We ran r2SCAN on a Si dangling bond (backed by three O) near the interface of nitrided SiO2 on Si(110) (6.1 Å into the amorphous SiO2 from interface 1) (remark: one site in one model; shallow levels aren't counted) and found that its stable charge with the Fermi level at the VBM of Si is 1 e and its stable charge with the Fermi level at the CBM of Si is 0.00 e.